Simulation summary

| Formula | Method | Remark | D-band centre of top-layer Mo relative to the Fermi level [eV] | D-band centre of top-layer Pt relative to the Fermi level [eV] |
|---|---|---|---|---|
| Mo(110) surface alloy with 25 at.% Pt in the outermost layer | r2SCAN+rVV10 | the added element's arrangement is assumed | -0.28 | -3.03 |